Zr48CrSi15 in P1 by r²SCAN -> rigidity modulus 56 GPa, modulus of elasticity 143 GPa
Ni2C6P2O9 in P-43m by r2SCAN+rVV10 -> magnetic moment per atom 0.00 μ_B/atom
CdAg2SiO4 in I-4 by r2SCAN+rVV10 -> bulk modulus K 109 GPa
(001)-oriented IrCa2Si surface in Amm2, slab: large by RPBE -> ΔE_CO* (RPBE) -1.723 eV